DFT results

rev-vdW-DF2 gives AlCpCl2 adsorbed on Al-terminated D023-ZrAl3(110) a minimum bond length from adsorbed-species aluminum to surface zirconium of 2.81 angstrom, a d_min(Al_ads-Al_surf) of 2.83 angstrom, a minimum bond length from adsorbed-species chlorine to surface aluminum of 2.37 angstrom, an intramolecular Al–C bond length of the adsorbed species of 2.09 angstrom, a longest intra-adsorbate C-C bond length of 1.45 angstrom and a max. Al-Cl bond length (adsorbate) of 2.43 angstrom.